DFT results

thallium tungstate (space group No. 20)
functional: r2SCAN+rVV10
E_form: -1.75 eV atom⁻¹
lab value: Tl2WO4 (phase not stated): formation enthalpy = -1.716 eV/atom (298 K)

Mn2GeSi4O12 (space group P-1)
functional: r2SCAN+U+rVV10
E_form: -2.65 eV atom⁻¹

Sr₂ZrGeO₆ (space group No. 87)
functional: r²SCAN
E_form: -3.05 eV atom⁻¹

Sr₅CaSi₂O₁₀ (space group No. 103)
functional: HSE06
E_form: -3.04 eV atom⁻¹

FrPaO3 (space group Pm-3m)
functional: r²SCAN
E_form: -3.21 eV atom⁻¹

CuGa5S8 (space group P-42m)
functional: r2SCAN+rVV10
E_form: -0.79 eV atom⁻¹

antimony trioxide (space group No. 63)
functional: r²SCAN
E_form: -1.35 eV atom⁻¹
lab value: Sb4O6 (senarmontite, Fd-3m): formation enthalpy = -344.3 kcal/mol, or -1.493 eV/atom (298 K)

CeBiHf₁₀O₂₄ (space group No. 1), spin-unpolarized
functional: r²SCAN
E_form: -3.52 eV atom⁻¹

Ru₄Ta₅O₁₈ (space group No. 136)
functional: r²SCAN
E_form: -2.34 eV atom⁻¹

Se₂S (space group No. 5)
functional: HSE06
E_form: 0.04 eV atom⁻¹

Ca3V5O12 (space group R-3c)
functional: r2SCAN+U
E_form: -2.85 eV atom⁻¹

Zr₁₅Ni₁₆Sn₁₆Sb (space group No. 217)
functional: r²SCAN
E_form: -0.69 eV atom⁻¹

BaMg₂Bi₂ (space group No. 164)
functional: r2SCANh
E_form: -0.84 eV atom⁻¹

KNa₂Te (space group No. 160)
functional: r2SCAN+rVV10
E_form: -0.71 eV atom⁻¹

V7SiO20 (space group P-1)
functional: r2SCAN+U
E_form: -2.26 eV atom⁻¹

BiSbTe₃ (space group No. 10)
functional: optB86b-vdW
E_form: -0.17 eV atom⁻¹

PtGaSe (space group No. 31)
functional: r²SCAN
E_form: -0.50 eV atom⁻¹

ScTi5NbN7 (space group R-3m)
functional: GGA-PBEsol
E_form: -1.87 eV atom⁻¹

Sr7PdSc16Se32 (space group P-1)
functional: HSEsol
E_form: -1.96 eV atom⁻¹

cubic tantalum nitride
functional: r2SCAN+rVV10
E_form: -1.05 eV atom⁻¹
lab value: TaN (phase not stated): formation enthalpy = -58.2 kcal/mol (298 K)

Nd₅CSe₄ (space group No. 12)
functional: r²SCAN
E_form: -1.81 eV atom⁻¹

RuIrTe₄ (space group No. 14)
functional: r2SCAN+rVV10
E_form: -0.34 eV atom⁻¹

La₃Co₄Si₂B₂I (space group No. 119)
functional: r²SCAN
E_form: -0.64 eV atom⁻¹

Sr₃Ga₂SnGe₃O₁₄ (space group No. 150)
functional: r²SCAN
E_form: -2.34 eV atom⁻¹